r²SCAN on HSE06 geometries predicts that interstitial Au in monoclinic HfO2 in P21/c (charge +2, spin 1/2, about Ci symmetry, nucleus: O with 3 Hf at 2.03 to 2.14 Å, 4.75 Å from the atom with the most spin, mean of 2 alike) (remark: this charge is never the stable one) has a quadrupole coupling eQVzz/h of ¹⁷O of 0.54 MHz and a net spin on the atom (in its Voronoi cell) of 0.009 electrons.